At the r2SCAN+rVV10 level, Cs2Tl2IBr3 in R-3m shows a net magnetic moment of 0.00 μB/atom.
According to DFT-r2SCAN, KNaVF6 in P4/nmm (remark: the magnetic order is undecided) has a net magnetic moment of 0.11 μB/atom.
According to DFT-PBE, Tl3TaS4 in P63 has a net magnetic moment of 0.00 μB/atom.
According to r2SCAN+rVV10, KNH2 (potassium amide) in P21/m has a net magnetic moment of 0.00 μB/atom.
At the DFT-PBE level, Gd2YO3Cl3 in Pmmn shows a net magnetic moment of 0.00 μB/atom.
According to DFT-r2SCAN, BeC3N2 in P21 has a net magnetic moment of 0.00 μB/atom.
According to DFT-r2SCAN, W2OsB2 in P4/mnc has a net magnetic moment of 0.00 μB/atom.
According to DFT-r2SCAN, RhAs2 (rhodium diarsenide) in Pa-3 has a net magnetic moment of 0.00 μB/atom.
At the DFT-r2SCAN level, MgTi2O2(AsO4)2 in P21/c shows a net magnetic moment of 0.00 μB/atom.
According to r2SCAN+rVV10, Ag2CO3 in P21/m has a net magnetic moment of 0.00 μB/atom.
At the DFT-r2SCAN level, YPtSn in Imm2 shows a net magnetic moment of 0.00 μB/atom.
According to DFT-r2SCAN, CrNiRh in P2/m has a net magnetic moment of 0.00 μB/atom.
According to r2SCAN+D3, Cu2AuTaTe4 in P-42m has a net magnetic moment of 0.00 μB/atom.
At the DFT-r2SCAN level, MnTlAs in I4/mmm shows a net magnetic moment of 0.00 μB/atom.
At the r2SCAN+rVV10 level, RbTlS in P63/mmc shows a net magnetic moment of 0.00 μB/atom.
At the HSEsol level, BeSe (beryllium selenide) in R3m shows a net magnetic moment of 0.00 μB/atom.